DFT results

With PET-OMAD-S+D3(BJ) (machine-learned potential), we obtain for YSc4InN6 (space group Pmmm, orthorhombic) a volume of 12 Å³/atom. With HSE06, we obtain for Hf2SnVO8 (space group Cmm2) a volume of 12 Å³/atom.